Formula, System, Theory, Remark, Electron affinity [eV]
CuCl, sheet, DFT (PBE), -, 4.07
PbTaVS6, sheet, HSE06 hybrid DFT, -, 5.37
BN, sheet, DFT (PBEsol), -, 1.26
ordered WS0.5Se1.5, "sheet, +3% in-plane uniaxial strain perpendicular to the shortest lattice vector, other dimensions fixed", DFT (PBE), doubtful, 3.72